First-principles data

rev-vdW-DF2 gives interstitial F in the subsurface region of the Ru/Si-terminated CsCl-type RuSi(110) surface (F coverage 9.6 atoms/nm² (7 per cell), most weakly bound atom at its most stable subsurface site within 2.15 Å of the surface, the rest staying adsorbed) (remark: a host atom moved far off its site; metastable, as a structure with a displaced host atom lies over 1 eV lower) a lowest of the three F normal-mode frequencies in a rigid host of 251 cm-1, a frequency ν of the second stiffest of the three localized F modes with the host held fixed of 277 cm-1 and a ν_max(F) (highest of 3 modes, fixed host) of 588 cm-1.

rev-vdW-DF2 gives the transition state for F penetration into the Mo(100) surface (F loading 10.1 atoms/nm² (8 per cell), one atom—the most weakly bound—between its preferred sites ≤ 2.15 Å and 2.15–4.3 Å deep, rest of the layer on the surface) a wavenumber ν̃ of the lower of two localised F modes across the path in a static lattice of 456 cm-1 and a ν_⊥(F) (higher of two modes perpendicular to the path, fixed host) of 574 cm-1.